First-principles data

When the (110) ordered TaW0.5Mo0.5 surface [No. 123] (9.1 Å thick) is calculated with GGA-PBEsol, the workfunction is 4.79 eV.

When the (11-20) Sc4RhInGa2 surface [No. 166] (7.1 Å thick) is calculated with GGA-PBEsol, the workfunction is 3.98 eV.

We ran HSE on a (100) slab of Ta6Nb (roughly 10 Å in thickness, a {210} face of the cubic parent, outermost tantalum substituted with zirconium) and found that its workfunction is 3.61 eV.

When the (100) Pd2AuAg2In2 surface [No. 12] (13.7 Å thick) is calculated with optPBE-vdW, the workfunction is 4.36 eV.

We ran HSE12s on the (11-20) surface of HfZrBiSb [P-3m1] (6.2 Å film) and found that its workfunction is 4.14 eV.

When the (110) surface of MgNbOsGa [F-43m] (6.6 Å film) is calculated with GGA-PBEsol, the workfunction is 4.15 eV.

When the (001) WPt3 surface [No. 59] (9.7 Å thick) is calculated with r²SCAN, the workfunction is 5.27 eV.

When a (001) slab of LaIr4Ge6 (thickness t ≈ 9 Å (ordered-cell indices), Si substitution at the outermost Ge sites) is calculated with GGA-PBEsol, the workfunction is 4.92 eV.

We ran LDA on a (100) slab of MgLa2Ga2 (ca. 8 Å thick, in the ordered crystal's own setting) and found that its workfunction is 3.09 eV.

When the (110) B2 LuCd surface (10.2 Å thick) is calculated with r²SCAN, the workfunction is 3.89 eV.

When a 2D sheet of ZrSeTe [No. 8] (layer count 2) is calculated with r2SCAN+D3(BJ), the workfunction is 5.05 eV.

We ran HSE on the (100) surface of Ti2Al3 [I4/mmm] (7.0 Å film) and found that its workfunction is 3.51 eV.

We ran HSE on the (11-20) surface of La2BiS [R-3m] (10.9 Å film) and found that its workfunction is 2.95 eV.

When the (11-20) Co2Pt2Ni3 surface [No. 166] (3.9 Å thick) is calculated with r2SCAN+rVV10, the workfunction is 4.84 eV.

When the (100) TiCrN surface [No. 129] (7.3 Å thick) is calculated with MS1 (remark: doubtful), the workfunction is 3.56 eV.

We ran rSCAN on the (001) MoSi2-type OsAl2 surface (16.6 Å thick) and found that its workfunction is 3.27 eV.